With r2SCAN meta-GGA, we obtain for a random substitutional alloy of Ca1−xLax (x = 0.508) [Fm-3m, cubic] a mean nearest neighbour distances (Ca–Ca) of 3.85 Å, a mean nearest neighbour distances (Ca–La) of 3.90 Å and a mean nearest neighbour distances (La–La) of 3.74 Å.

Calculations on Ge on As's site in RhAs2 [P21/c] (site 4e at 0.16 0.13 0.82, in the growth that favours it most) with r2SCAN with HSE06 band edges yield a formation energy with Fermi level at valence band top (charge 0) of 0.50 eV and a formation energy with Fermi level at valence band top (charge -1) of 0.50 eV.

Calculations on aluminum substituting for silicon (AlSi) in Li1 N3 Si2 [Cmc21, orthorhombic] (at the chemical potential limit most favorable to the defect) with r2SCAN with HSE06 band edges (remark: further charges may be stable) yield a formation energy with Fermi level in mid gap of -0.23 eV.

Calculations on the Cu2 Hg1 Se4 Si1 (101) surface [I-42m, tetragonal] (terminated by half a layer of Hg over Se, from the bulk band edges) with HSE06 hybrid DFT yield an electron affinity of 4.4 eV.